DFT results

r²SCAN predicts that CoIr₁₂Ru₂ (space group I4/m) has a net magnetization of 0.15 Bohr magnetons per atom.